* V_O + 2 F near the a-Al2O3/a-InGaZn4O7 interface, within non-crystalline InGaZn4O7, 2.2 Å from interface no. 1: DFT-HSE06 (remark: one site in one model; a lower structure may be missing; not checked against measurements) interstitial-F binding energy (positive if bound) relative to 2 separate F_i 7.0 Å into amorphous InGaZn4O7, Fermi energy at the a-InGaZn4O7 VBM -3.33 eV, E_B (bound if positive) relative to 2 separate interstitial F atoms at 7.0 Å in a-InGaZn4O7, for E_F = E_midgap(a-InGaZn4O7) 1.62 eV